Calculated properties

compound  functional  remark  result
cubic LaS (100) grown on rock-salt HoAs (100)  r2SCAN+rVV10  -  ideal work of separation 1.80 J/m2; shortest interatomic distance across the interface 2.90 Å; work function difference (LaS minus HoAs) -1.97 eV
P213 FeSi(100) on I4/mmm BaO2(001)  r2SCAN+rVV10  -  ideal work of separation 2.86 J/m2; shortest interatomic distance across the interface 1.62 Å; potential step due to the interface dipole -0.105 eV
AlB2-type YSi2 (10-10) grown on tetragonal BiOF (001)  r2SCAN+rVV10  this method failed a lab check: work of separation  ideal work of separation 0.559 J/m2
F-43m AlSb(110) on I4/mmm La2O2Te(103)  r2SCAN+rVV10  -  ideal work of separation 0.852 J/m2; shortest interatomic distance across the interface 1.82 Å; potential step due to the interface dipole 1.87 eV
Fm-3m Al(100) on F-43m BN(110)  r2SCAN+rVV10  this method failed a lab check: work of separation  ideal work of separation 1.27 J/m2
cubic ZnGa2O4 (111) grown on 6H SiC (0001)B  r2SCAN+rVV10  -  ideal work of separation 3.32 J/m2; shortest interatomic distance across the interface 1.68 Å; potential step due to the interface dipole -2.93 eV
rock-salt MgO (100) grown on zinc-blende BeTe (110)  r2SCAN+rVV10  -  ideal work of separation 0.253 J/m2; shortest interatomic distance across the interface 3.22 Å; potential step due to the interface dipole 0.0944 eV
TiO2 (110) (P4_2/mnm) grown on hexagonal BN (0001)  r2SCAN+rVV10  -  ideal work of separation 0.307 J/m2; shortest interatomic distance across the interface 2.88 Å; potential step due to the interface dipole 0.0189 eV
hexagonal Si3N4 (0001) grown on rhombohedral GeSb2Te4 (0001), coincidence cell 2  r2SCAN+rVV10  -  ideal work of separation 0.908 J/m2; shortest interatomic distance across the interface 2.59 Å; potential step due to the interface dipole 1.77 eV
tetragonal LuPO4 (100) grown on hexagonal WSe2 (0001)  r2SCAN+rVV10  -  ideal work of separation 0.362 J/m2; shortest interatomic distance across the interface 3.06 Å; potential step due to the interface dipole 0.192 eV
rhombohedral Ga3PO7 (11-20) grown on orthorhombic MgSiN2 (120)  r2SCAN+rVV10  -  ideal work of separation 2.63 J/m2; shortest interatomic distance across the interface 1.80 Å; potential step due to the interface dipole 0.901 eV
hexagonal NiAs (10-10) grown on cubic TiN (100)  r2SCAN+rVV10  -  ideal work of separation 1.27 J/m2; shortest interatomic distance across the interface 2.60 Å; work function difference (NiAs minus TiN) 2.27 eV
hexagonal Ti2AlC (0001) grown on α-Ti3AlC2 (0001)  r2SCAN+rVV10  -  ideal work of separation 4.70 J/m2; shortest interatomic distance across the interface 2.86 Å; work function difference (Ti2AlC minus Ti3AlC2) 0.443 eV
tetragonal ZnF2 (100) grown on double perovskite Ca3WO6 (010)  r2SCAN+rVV10  -  ideal work of separation 1.73 J/m2; shortest interatomic distance across the interface 1.89 Å; potential step due to the interface dipole 1.08 eV
bcc Mo (111) grown on WC-type ZrTe (11-20)  r2SCAN+rVV10  -  ideal work of separation 2.72 J/m2; shortest interatomic distance across the interface 2.63 Å; work function difference (Mo minus ZrTe) 0.296 eV
P-3m1 Mg3Nb6O11(0001) on R-3 CrCl3(0001)  r2SCAN+rVV10  -  ideal work of separation 1.29 J/m2; shortest interatomic distance across the interface 2.50 Å; potential step due to the interface dipole -2.06 eV
fluorite CaF2 (111) grown on trigonal BiPO4 (0001)  r2SCAN+rVV10  -  ideal work of separation 0.926 J/m2; shortest interatomic distance across the interface 2.25 Å; potential step due to the interface dipole -1.04 eV
cubic CaS (100) grown on rhombohedral KErS2 (0001)  r2SCAN+rVV10  -  ideal work of separation 0.200 J/m2; shortest interatomic distance across the interface 3.16 Å; potential step due to the interface dipole 0.353 eV
hexagonal PbI2 (0001) [4H polytype] grown on monoclinic Ag2SiS3 (10-1)  r2SCAN+rVV10  -  ideal work of separation 0.166 J/m2; shortest interatomic distance across the interface 3.00 Å; potential step due to the interface dipole -0.358 eV
P63/mmc Zn(0001) on Pnma Sb2Se3(100)  r2SCAN+rVV10  this method failed a lab check: work of separation  ideal work of separation 0.346 J/m2
Ir (001)/Sr-terminated SrZrO3 (101)  r2SCAN+rVV10  this method failed a lab check: a work of adhesion's change between two substrates  ideal work of separation 1.48 J/m2; work of adhesion W_ad (at most 2γ_metal) 1.48 J/m2; equilibrium wetting angle θ_eq 126 °
tetragonal ZnSiAs2 (110) grown on cubic Si (110)  r2SCAN+rVV10  -  ideal work of separation 2.57 J/m2; shortest interatomic distance across the interface 2.33 Å; potential step due to the interface dipole -0.302 eV
trigonal CaO2H2 (0001) grown on fluorite ThO2 (111)  r2SCAN+rVV10  -  ideal work of separation 0.681 J/m2; shortest interatomic distance across the interface 1.62 Å; potential step due to the interface dipole -1.31 eV
monoclinic Cu2GeSe3 (010) grown on cubic PbTe (110)  r2SCAN+rVV10  -  ideal work of separation 0.448 J/m2; shortest interatomic distance across the interface 2.69 Å; potential step due to the interface dipole 0.727 eV